Relaxed structures from a DFT study of S on C's site at the Si core of the 30° Shockley partial in SiC (F-43m)

They can include metastable forms and reference structures, such as a clean host or a free molecule. Learned potentials proposed many of the starting structures, and made any amorphous part.

The defect in the perfect supercell (C287SSi288), relaxed in r2SCAN:
576
Lattice="16.0065 -15.0911 0 16.0065 15.0911 0 0 0 12.3218" pbc="T T T"
C 16.011 -13.2 0
Si 17.789 -12.573 0
C 12.449 -10.685 0
C 17.785 -10.688 0
Si 14.229 -10.057 0
Si 19.562 -10.061 0
C 8.892 -8.172 0
C 14.227 -8.172 0
C 19.561 -8.174 0
Si 10.67 -7.543 0
Si 16.005 -7.544 0
Si 21.336 -7.55 0.003
C 10.67 -5.658 0
C 16.005 -5.658 -0.001
C 21.338 -5.66 0.001
Si 7.114 -5.029 0
Si 12.448 -5.03 0
Si 17.781 -5.029 0
Si 23.106 -5.041 0.01
C 7.115 -3.143 0
C 12.448 -3.144 0
C 17.779 -3.143 -0.001
C 23.084 -3.145 0.014
C 28.489 -3.146 0.022
Si 3.563 -2.513 0.001
Si 8.893 -2.515 0
Si 14.225 -2.516 -0.001
Si 19.551 -2.511 -0.001
C 3.56 -0.628 0
C 8.893 -0.63 0
C 14.226 -0.63 0
C 19.559 -0.627 0
C 24.889 -0.592 0.014
C 30.245 -0.622 0.004
Si 0.013 0.008 0.004
Si 5.338 0 0
Si 10.671 -0.003 -0.001
Si 16.003 0.001 0
Si 21.33 0.01 0.004
Si 26.683 0.017 0.011
C 5.336 1.886 0
C 10.672 1.883 0
C 16.005 1.886 0
C 21.339 1.891 0
C 26.678 1.892 0.002
Si 7.114 2.511 0
Si 12.45 2.51 0.001
Si 17.782 2.518 0
Si 23.113 2.526 0
Si 28.459 2.525 0.004
C 7.113 4.397 0
C 12.451 4.396 0.001
C 17.784 4.403 0
C 23.119 4.407 0
Si 8.891 5.017 0.003
Si 14.229 5.027 -0.001
Si 19.561 5.034 0
Si 24.897 5.036 0.001
C 8.891 6.906 0.003
C 14.23 6.915 0.001
C 19.563 6.919 0
Si 10.679 7.502 0.012
Si 16.009 7.545 0.001
Si 21.341 7.549 0
C 10.685 9.403 0.021
C 16.01 9.432 0.001
C 21.342 9.434 0
Si 12.467 10.05 0.005
Si 17.79 10.062 0
C 17.791 11.949 0.002
Si 14.272 12.584 0.013
Si 24.749 -2.407 0.254
Si 15.12 -12.573 1.541
C 15.117 -10.688 1.541
C 20.453 -10.689 1.54
Si 11.56 -10.057 1.541
Si 16.896 -10.059 1.541
C 11.559 -8.172 1.541
C 16.894 -8.174 1.54
C 22.23 -8.175 1.54
Si 8.002 -7.543 1.54
Si 13.338 -7.544 1.541
Si 18.672 -7.545 1.54
C 8.003 -5.658 1.54
C 13.337 -5.659 1.54
C 18.67 -5.659 1.54
C 24.009 -5.66 1.541
Si 9.782 -5.029 1.54
Si 15.115 -5.03 1.54
Si 20.444 -5.033 1.543
C 4.45 -3.143 1.541
C 9.782 -3.144 1.54
C 15.114 -3.144 1.54
C 20.435 -3.143 1.545
Si 6.228 -2.514 1.541
Si 11.559 -2.516 1.54
Si 16.89 -2.515 1.54
C 0.896 -0.627 1.542
C 6.226 -0.628 1.54
C 11.56 -0.63 1.54
C 16.893 -0.628 1.54
C 22.22 -0.62 1.544
C 27.568 -0.626 1.543
Si 2.674 0.002 1.542
Si 8.005 -0.002 1.54
Si 13.338 -0.002 1.54
Si 18.669 0.003 1.54
Si 29.355 0.007 1.545
C 2.67 1.888 1.541
C 8.004 1.885 1.54
C 13.339 1.884 1.54
C 18.671 1.889 1.54
C 24.004 1.904 1.546
C 29.346 1.889 1.541
Si 4.448 2.515 1.54
Si 9.784 2.51 1.541
Si 15.117 2.514 1.54
Si 20.448 2.52 1.541
Si 25.789 2.525 1.545
C 9.784 4.396 1.541
C 15.117 4.401 1.54
C 20.451 4.405 1.54
C 25.787 4.406 1.541
Si 6.225 5.028 1.541
Si 11.565 5.016 1.544
Si 16.896 5.03 1.54
Si 22.229 5.037 1.541
C 11.568 6.904 1.549
C 16.897 6.917 1.541
C 22.23 6.921 1.54
Si 8.001 7.535 1.543
Si 13.347 7.539 1.543
Si 18.676 7.547 1.541
C 13.344 9.43 1.542
C 18.676 9.434 1.541
Si 15.127 10.057 1.543
Si 20.455 10.062 1.541
C 15.133 11.947 1.55
Si 16.912 12.578 1.545
Si 25.786 -5.042 1.554
C 25.793 -3.146 1.572
Si 22.197 -2.506 1.566
Si 27.578 -2.507 1.554
Si 23.99 0.031 1.566
C 16.008 -13.203 3.081
Si 17.787 -12.574 3.081
C 12.449 -10.687 3.081
C 17.785 -10.688 3.08
Si 14.228 -10.058 3.081
Si 19.563 -10.06 3.081
C 8.891 -8.171 3.081
C 14.227 -8.174 3.08
C 19.562 -8.174 3.08
Si 10.67 -7.543 3.081
Si 16.004 -7.545 3.08
Si 21.338 -7.547 3.08
C 10.67 -5.658 3.08
C 16.003 -5.659 3.08
C 21.339 -5.659 3.08
Si 7.115 -5.028 3.081
Si 12.448 -5.03 3.08
Si 17.779 -5.03 3.08
Si 23.112 -5.03 3.087
C 7.116 -3.143 3.08
C 12.448 -3.145 3.08
C 17.776 -3.144 3.081
C 23.112 -3.143 3.085
C 28.461 -3.143 3.082
Si 3.563 -2.513 3.082
Si 8.893 -2.515 3.08
Si 14.224 -2.516 3.08
Si 19.546 -2.511 3.085
Si 24.885 -2.505 3.109
C 3.561 -0.627 3.081
C 8.893 -0.629 3.08
C 14.226 -0.63 3.08
C 19.556 -0.626 3.081
C 24.896 -0.621 3.086
C 30.238 -0.628 3.081
Si 0.005 0.003 3.081
Si 5.338 0.001 3.081
Si 10.671 -0.002 3.081
Si 16.002 0.001 3.08
Si 21.327 0.011 3.084
Si 26.676 0.01 3.088
C 5.337 1.887 3.08
C 10.672 1.884 3.081
C 16.005 1.886 3.08
C 21.337 1.893 3.082
C 26.676 1.891 3.081
Si 7.115 2.514 3.081
Si 12.45 2.51 3.081
Si 17.781 2.518 3.08
Si 23.111 2.531 3.086
Si 28.456 2.52 3.081
C 7.115 4.401 3.08
C 12.452 4.396 3.083
C 17.784 4.403 3.08
C 23.117 4.411 3.082
Si 8.892 5.026 3.08
Si 14.229 5.028 3.082
Si 19.561 5.035 3.08
Si 24.896 5.036 3.081
C 8.894 6.915 3.081
C 14.231 6.915 3.082
C 19.564 6.92 3.08
Si 10.671 7.539 3.086
Si 16.009 7.545 3.081
Si 21.341 7.55 3.08
C 10.673 9.429 3.082
C 16.01 9.432 3.082
C 21.343 9.435 3.08
Si 12.451 10.06 3.079
Si 17.789 10.062 3.082
C 17.793 11.948 3.083
Si 14.236 12.58 3.086
Si 15.119 -12.574 4.621
C 15.117 -10.689 4.621
C 20.453 -10.689 4.62
Si 11.56 -10.057 4.621
Si 16.896 -10.06 4.62
C 11.559 -8.173 4.621
C 16.894 -8.174 4.62
C 22.231 -8.174 4.62
Si 8.003 -7.542 4.621
Si 13.337 -7.545 4.62
Si 18.672 -7.546 4.62
C 8.003 -5.657 4.621
C 13.337 -5.659 4.62
C 18.671 -5.658 4.62
C 24.009 -5.659 4.62
Si 9.781 -5.03 4.621
Si 15.114 -5.03 4.62
Si 20.448 -5.029 4.62
Si 25.787 -5.038 4.62
C 4.451 -3.143 4.621
C 9.782 -3.144 4.621
C 15.112 -3.144 4.62
C 20.442 -3.141 4.62
C 25.792 -3.146 4.621
Si 6.228 -2.514 4.621
Si 11.56 -2.516 4.621
Si 16.887 -2.514 4.62
Si 22.216 -2.513 4.62
Si 27.575 -2.51 4.622
C 0.892 -0.628 4.621
C 6.227 -0.628 4.621
C 11.56 -0.63 4.62
C 16.89 -0.628 4.62
C 22.225 -0.624 4.621
C 27.568 -0.627 4.621
Si 2.672 0.001 4.621
Si 8.006 0 4.621
Si 13.338 -0.003 4.62
Si 18.666 0.003 4.62
Si 24.003 0.015 4.621
Si 29.349 0.001 4.621
C 2.669 1.887 4.621
C 8.005 1.886 4.62
C 13.34 1.883 4.62
C 18.671 1.889 4.62
C 24.004 1.896 4.621
C 29.345 1.888 4.621
Si 4.448 2.516 4.621
Si 9.783 2.512 4.62
Si 15.117 2.514 4.621
Si 20.447 2.523 4.621
Si 25.785 2.52 4.621
C 9.783 4.4 4.62
C 15.119 4.4 4.62
C 20.45 4.407 4.621
C 25.786 4.405 4.621
Si 6.225 5.029 4.62
Si 11.564 5.025 4.621
Si 16.897 5.03 4.621
Si 22.227 5.038 4.621
C 11.564 6.914 4.62
C 16.897 6.917 4.621
C 22.23 6.922 4.621
Si 8.004 7.543 4.62
Si 13.342 7.542 4.62
Si 18.676 7.546 4.621
C 13.34 9.432 4.621
C 18.677 9.433 4.621
Si 15.122 10.06 4.621
Si 20.456 10.062 4.621
C 15.122 11.947 4.621
Si 16.903 12.576 4.621
Si 24.886 -2.504 6.132
C 16.008 -13.203 6.161
Si 17.787 -12.574 6.16
C 12.449 -10.687 6.161
C 17.785 -10.688 6.161
Si 14.227 -10.059 6.16
Si 19.563 -10.061 6.16
C 8.891 -8.171 6.161
C 14.227 -8.174 6.161
C 19.562 -8.174 6.16
Si 10.67 -7.543 6.161
Si 16.004 -7.545 6.16
Si 21.338 -7.546 6.16
C 10.67 -5.658 6.161
C 16.003 -5.659 6.16
C 21.338 -5.659 6.16
Si 7.115 -5.029 6.161
Si 12.448 -5.03 6.161
Si 17.779 -5.03 6.16
Si 23.111 -5.031 6.153
C 7.116 -3.143 6.161
C 12.448 -3.145 6.161
C 17.775 -3.144 6.159
C 23.112 -3.143 6.155
C 28.46 -3.144 6.16
Si 3.563 -2.513 6.16
Si 8.894 -2.515 6.161
Si 14.224 -2.516 6.161
Si 19.546 -2.511 6.155
C 3.561 -0.627 6.16
C 8.893 -0.629 6.161
C 14.226 -0.63 6.161
C 19.556 -0.626 6.159
C 24.896 -0.621 6.156
C 30.238 -0.628 6.161
Si 0.005 0.003 6.161
Si 5.339 0.001 6.161
Si 10.671 -0.003 6.16
Si 16.002 0.001 6.161
Si 21.328 0.011 6.157
Si 26.675 0.009 6.154
C 5.337 1.887 6.161
C 10.672 1.884 6.16
C 16.005 1.886 6.161
C 21.337 1.894 6.16
C 26.676 1.89 6.161
Si 7.115 2.514 6.16
Si 12.451 2.51 6.16
Si 17.781 2.518 6.161
Si 23.111 2.531 6.156
Si 28.456 2.52 6.161
C 7.115 4.401 6.16
C 12.453 4.396 6.158
C 17.784 4.403 6.161
C 23.117 4.411 6.16
Si 8.893 5.026 6.161
Si 14.229 5.027 6.159
Si 19.561 5.034 6.161
Si 24.897 5.037 6.161
C 8.893 6.915 6.16
C 14.231 6.915 6.159
C 19.564 6.919 6.161
Si 10.671 7.538 6.155
Si 16.009 7.545 6.161
Si 21.341 7.55 6.162
C 10.673 9.429 6.16
C 16.01 9.431 6.16
C 21.343 9.435 6.161
Si 12.451 10.06 6.162
Si 17.789 10.062 6.16
C 17.792 11.948 6.159
Si 14.235 12.579 6.156
Si 15.12 -12.574 7.701
C 15.117 -10.688 7.701
C 20.453 -10.689 7.701
Si 11.56 -10.058 7.701
Si 16.896 -10.059 7.701
C 11.559 -8.173 7.701
C 16.894 -8.174 7.701
C 22.23 -8.175 7.7
Si 8.002 -7.543 7.702
Si 13.338 -7.544 7.701
Si 18.672 -7.545 7.7
C 8.003 -5.658 7.702
C 13.337 -5.659 7.701
C 18.67 -5.659 7.7
C 24.008 -5.661 7.699
Si 9.782 -5.029 7.701
Si 15.115 -5.03 7.701
Si 20.444 -5.033 7.697
Si 25.785 -5.042 7.688
C 4.45 -3.143 7.701
C 9.782 -3.144 7.701
C 15.114 -3.144 7.701
C 20.434 -3.143 7.695
C 25.793 -3.147 7.669
Si 6.228 -2.514 7.701
Si 11.559 -2.516 7.701
Si 16.89 -2.515 7.701
Si 22.196 -2.506 7.675
Si 27.577 -2.508 7.687
C 0.895 -0.628 7.7
C 6.226 -0.629 7.701
C 11.56 -0.63 7.701
C 16.893 -0.628 7.701
C 22.22 -0.62 7.696
C 27.568 -0.626 7.7
Si 2.674 0.002 7.7
Si 8.005 -0.002 7.7
Si 13.338 -0.002 7.701
Si 18.669 0.003 7.7
Si 23.99 0.03 7.675
Si 29.355 0.007 7.698
C 2.67 1.888 7.701
C 8.004 1.885 7.7
C 13.339 1.884 7.7
C 18.671 1.889 7.701
C 24.003 1.904 7.697
C 29.346 1.889 7.701
Si 4.448 2.515 7.7
Si 9.784 2.51 7.7
Si 15.117 2.514 7.701
Si 20.448 2.519 7.701
Si 25.789 2.525 7.699
C 9.784 4.396 7.699
C 15.117 4.401 7.701
C 20.451 4.405 7.702
C 25.787 4.406 7.701
Si 6.225 5.028 7.7
Si 11.564 5.016 7.696
Si 16.896 5.03 7.701
Si 22.229 5.037 7.702
C 11.567 6.903 7.692
C 16.897 6.917 7.701
C 22.23 6.921 7.702
Si 8.001 7.535 7.696
Si 13.347 7.539 7.699
Si 18.676 7.547 7.702
C 13.344 9.429 7.699
C 18.676 9.434 7.701
Si 15.127 10.056 7.699
Si 20.455 10.062 7.701
C 15.132 11.946 7.693
Si 16.911 12.578 7.697
Si 24.747 -2.408 8.986
C 16.01 -13.2 9.242
Si 17.789 -12.573 9.241
C 12.449 -10.686 9.242
C 17.785 -10.688 9.241
Si 14.229 -10.057 9.242
Si 19.563 -10.061 9.241
C 8.892 -8.172 9.242
C 14.227 -8.172 9.241
C 19.561 -8.174 9.241
Si 21.335 -7.55 9.237
Si 10.67 -7.543 9.242
Si 16.005 -7.544 9.241
C 10.67 -5.658 9.241
C 16.004 -5.659 9.241
C 21.337 -5.66 9.239
Si 7.114 -5.029 9.242
Si 12.448 -5.03 9.241
Si 17.78 -5.029 9.241
Si 23.107 -5.04 9.23
C 7.115 -3.143 9.241
C 12.448 -3.144 9.241
C 17.78 -3.144 9.241
C 23.083 -3.146 9.227
C 28.489 -3.146 9.221
Si 3.563 -2.513 9.241
Si 8.893 -2.516 9.241
Si 14.225 -2.515 9.241
Si 19.551 -2.511 9.241
C 3.56 -0.628 9.241
C 8.893 -0.63 9.241
C 14.227 -0.63 9.241
C 19.558 -0.627 9.241
C 24.889 -0.593 9.227
C 30.245 -0.622 9.238
Si 0.013 0.007 9.238
Si 5.338 0 9.241
Si 10.671 -0.003 9.241
Si 16.003 0.001 9.241
Si 21.329 0.009 9.237
Si 26.684 0.018 9.231
C 5.336 1.886 9.241
C 10.672 1.883 9.241
C 16.005 1.886 9.241
C 21.339 1.891 9.242
C 26.678 1.892 9.24
Si 7.114 2.511 9.241
Si 12.45 2.509 9.24
Si 17.782 2.517 9.241
Si 23.113 2.527 9.242
Si 28.458 2.524 9.238
C 7.113 4.397 9.241
C 12.451 4.396 9.239
C 17.784 4.403 9.242
C 23.119 4.407 9.242
Si 8.891 5.016 9.237
Si 14.229 5.027 9.242
Si 19.561 5.034 9.242
Si 24.897 5.035 9.241
C 8.891 6.906 9.237
C 14.23 6.915 9.24
C 19.563 6.919 9.242
Si 10.679 7.503 9.229
Si 16.009 7.545 9.24
Si 21.341 7.549 9.242
C 10.685 9.403 9.219
C 16.01 9.432 9.241
C 21.342 9.434 9.242
Si 12.466 10.049 9.237
Si 17.789 10.062 9.242
C 17.791 11.948 9.24
Si 14.272 12.584 9.229
Si 15.128 -12.565 10.782
C 15.12 -10.683 10.782
C 20.45 -10.692 10.781
Si 11.56 -10.057 10.782
Si 16.898 -10.057 10.781
C 11.559 -8.173 10.782
C 16.895 -8.172 10.781
C 22.22 -8.185 10.781
Si 8.003 -7.543 10.782
Si 13.338 -7.545 10.781
Si 18.672 -7.545 10.781
C 8.003 -5.658 10.782
C 13.337 -5.659 10.781
C 18.674 -5.657 10.781
C 23.984 -5.687 10.781
Si 25.789 -5.345 10.78
Si 9.781 -5.03 10.781
Si 15.115 -5.03 10.781
Si 20.45 -5.029 10.781
C 4.449 -3.143 10.782
C 9.781 -3.144 10.782
C 15.115 -3.144 10.781
C 20.446 -3.141 10.781
S 25.788 -3.143 10.781
Si 6.227 -2.515 10.782
Si 11.56 -2.516 10.782
Si 16.891 -2.514 10.781
Si 22.21 -2.506 10.781
Si 27.863 -2.41 10.783
C 0.894 -0.627 10.782
C 6.226 -0.629 10.782
C 11.56 -0.63 10.781
C 16.892 -0.628 10.781
C 22.226 -0.624 10.781
C 27.585 -0.595 10.782
Si 2.674 0.002 10.782
Si 8.005 -0.002 10.782
Si 13.338 -0.002 10.781
Si 18.669 0.002 10.781
Si 23.995 0.018 10.782
Si 29.381 0.029 10.782
C 2.67 1.887 10.782
C 8.004 1.884 10.781
C 13.339 1.884 10.781
C 18.672 1.888 10.781
C 24.006 1.893 10.782
C 29.352 1.902 10.783
Si 4.448 2.513 10.782
Si 9.783 2.508 10.781
Si 15.117 2.514 10.781
Si 20.45 2.52 10.782
Si 25.787 2.518 10.782
C 9.783 4.397 10.781
C 15.118 4.401 10.781
C 20.451 4.405 10.782
C 25.787 4.403 10.782
Si 6.22 5.018 10.781
Si 11.566 5.016 10.782
Si 16.896 5.03 10.782
Si 22.229 5.035 10.782
C 11.566 6.905 10.781
C 16.896 6.918 10.782
C 22.23 6.92 10.782
Si 7.989 7.503 10.781
Si 13.346 7.535 10.781
Si 18.676 7.547 10.782
C 13.343 9.43 10.782
C 18.676 9.433 10.782
Si 15.131 10.059 10.782
Si 20.455 10.062 10.782
C 15.131 11.947 10.782
Si 16.912 12.577 10.782
